With HSE06 on r2SCAN geometries, we obtain for an O atom (bonded to 2 In, 1 Ga and 1 Zn at 1.82 to 2.40 Å) in amorphous In-Ga-Zn-O (In:Ga:Zn = 2:1:1) (melt-quench model no. 8, without defects) (remark: such values missed their lab check; a learned potential made the glass) a quadrupole coupling C_Q of ¹⁷O of -3.29 MHz. Calculations on the reaction N2H4* → 2 NH2* on Rh(211) precovered with 1.7 hfac per nm² (1.78 nm² cell, hfac: hexafluoroacetylacetonate) with harmonic transition-state theory on r2SCAN+rVV10//rev-vdW-DF2 (remark: the same calculation in rev-vdW-DF2 missed its lab check on clean surfaces' barriers; the layer has a lower arrangement that the search missed; the search may have missed a lower arrangement of the layer; any barrier to entering the layer is left out; the slab's lower magnetic state isn't used) yield a log10 of the reaction probability per collision from the gas (300 °C, if the layer doesn't block it) of 0.0. Calculations on the O_i–W_Hf pair in monoclinic hafnium oxide (charge -1, spin 1/2, about C1 symmetry, nucleus: Hf with 8 O at 2.06 to 2.44 Å, 3.4 Å from the atom with the most spin) with HSE06 hybrid DFT (remark: hardly checked against measurements for such a metal; the isotropic part lacks core polarization) yield an isotropic ¹⁷⁷Hf hyperfine coupling a of 25.8 MHz and an axial ¹⁷⁷Hf hyperfine coupling b (A∥ = a + 2b) of 0.63 MHz. Calculations on ferroelectric orthorhombic (Pca2_1) Hf0.5Zr0.5O2(111) sandwiched between short-circuited Ir(111) electrodes (6 cation planes thick, ordered alloy, fcc Ir strained to fit the film, abrupt single-domain model, polarization counted from cubic fluorite, with 1/2 O added for each outermost cation at its top interface, polarized away from the top interface, planes counted from the interface that the polarization points away from) with r2SCAN+rVV10 (remark: not checked against measurements) yield a mean cation Bader charge in cation plane 1 of 2.65 e, a mean cation Bader charge in cation plane 2 of 2.67 e, a mean cation Bader charge in cation plane 3 of 2.67 e, a mean cation Bader charge in cation plane 4 of 2.67 e, a mean cation Bader charge in cation plane 5 of 2.67 e and a mean cation Bader charge in cation plane 6 of 2.56 e. Calculations on interstitial H in amorphous SnO2 (156-atom sample no. 5, Fermi level at the conduction band minimum, against ½H2) with DD-PBE0 (remark: a learned potential made the glass; the activation energy is too high, to judge by measurements on In-Ga-Zn oxides) yield a lowest formation energy plus long-range migration barrier (charge +1) of -0.22 eV. With r2SCAN meta-GGA, we obtain for an O vacancy with 2 added H near the interface of Al2O3 on As-terminated GaAs(001) (interface 1 (upper GaAs(001), As-terminated, against Al2O3) + 1.8 Å into a-Al2O3) (remark: one site in one model; not checked against measurements) a binding energy (positive if bound) relative to 2 separate atoms of interstitial H 4.4 Å into the amorphous Al2O3 (Fermi level at the VBM of GaAs) of 1.11 eV, a binding energy (positive if bound) relative to 2 separate atoms of interstitial H 4.4 Å into the amorphous Al2O3 (Fermi level at mid-gap of GaAs) of 0.26 eV and a binding energy (positive if bound) relative to 2 separate atoms of interstitial H 4.4 Å into the amorphous Al2O3 (Fermi level at the CBM of GaAs) of -0.59 eV. With HSE06 hybrid DFT, we obtain for an O atom (bonded to 1 In at 2.02 Å and 2 Hf at 2.11 to 2.12 Å; 2.4 Å from the defect's centre; 0.3 Å into the amorphous In3GaZn2O8 from the interface) at an O vacancy (charge 0; 0.7 Å into the amorphous In3GaZn2O8 from the interface) in a stack of a-HfO2-coated a-In3GaZn2O8 (remark: one small model of the interface) an intrinsic-atomic-orbital (IAO) charge of O (ground state) of -0.82 e. Calculations on an ordered monolayer of the aminosilane C12H29NSi (O-H* + R-SiMe2(NMe2) → O-SiMe2R* + HNMe2, R = octyl) on Si(111), with one OH on each top Si atom (molecules packed at 2.61 per nm², 1 to a cell) with BEEF-vdW on rev-vdW-DF2 geometries (remark: this kind of calculation missed its lab check; such changes were mostly too negative) yield a change in work function on coating (the step in the vacuum level, with no band bending) of -0.23 eV. With r2SCAN molecular dynamics, we obtain for a recoiling W atom in tungsten disulfide (2H stacking, CN = 6 (S), 150-atom cell, 0 K, cell parameters from r2SCAN+rVV10, launched about 3° from a bond line, towards the bonded atom, 3° off the nearest bond, 130° to c, miss distance 0.1 Å from the S atom 2.4 Å in front, one MD trajectory, 27.1 eV PKA) a time of the highest potential energy of 176.8 fs, a distance of the struck atom from its site (at the highest potential energy) of 4.14 Å, a closest S-S approach in the cell of 1.81 Å, a closest S-W approach in the cell of 1.71 Å and a closest W-W approach in the cell of 2.41 Å. Calculations on Ba_Al in cubic ordered In0.25Al0.75P (P-43m) (ordered structure, atoms exchanged with the bulk elements) with HSE06 hybrid DFT (remark: not checked against measurements) yield a formation energy with Fermi level in mid gap of 2.15 eV, a most stable charge with Fermi level in mid gap of -1 e, a formation energy with Fermi level at valence band top (charge +2) of 1.76 eV, a formation energy with Fermi level at valence band top (charge 0) of 2.43 eV and a formation energy with Fermi level at valence band top (charge -1) of 3.35 eV. Calculations on interstitial oxygen in amorphous gallium zinc oxide (Ga:Zn = 1:2) with HISS (remark: a learned potential made the glass; not checked against measurements, and a related check on crystals missed) yield a standard deviation over sites of the transition level (0/-2) of 0.20 eV and a standard deviation over sites of the transition level above valence band (0/-2) of 0.20 eV. Calculations on a regular O atom near the interface of SiO2 on the polar faces of 4H-SiC (0.9 Å into the amorphous SiO2 from interface 1, the Si face, (0001), of 4H-SiC against SiO2, total charge +1, reaction: H in a bond of the channel → H on the interface's O) with HISS (remark: one path at one site in one model; not checked against measurements) yield a reverse barrier of 1.25 eV.